Computed values

At the HSE06 hybrid DFT level, rhombohedral barium scandium oxide (Ba3Sc4O9) (space group R-3) shows a computed least direct gap of 5.32 eV. At the HSE06 hybrid DFT level, monoclinic Cd2Mg2TeSe3 (space group C2) shows a computed least direct gap of 2.38 eV.